Simulation summary

Q: What does ωB97X-D3(BJ) give for the gas-phase abstraction Pt(CH3)2(cod) + O → Pt(cyclo[CH2CH2CHCHCH2CHCHCH])(CH3)2 + OH (cod: 1,5-cyclooctadiene)?
A: The net atomic charge of Pt in the first product by Hirshfeld partitioning is 0.35 e, the O-H bond length in the second product (bond formed by the reaction) is 0.98 Å, the O-H Mayer BO (bond formed, product 2) is 0.99 and the O Hirshfeld charge (product 2) is -0.17 e.